Simulation summary

Crystal; Space group; Theory; Lowest optical phonon at the zone centre (negative if imaginary) [cm⁻¹]
CaTlO6Br; P312; GGA-PBEsol; 26.47